[r2SCAN+rVV10] La1 Sb1 Se1 in P4/nmm, No. 129: ρ_calc = 6.75 g/cm³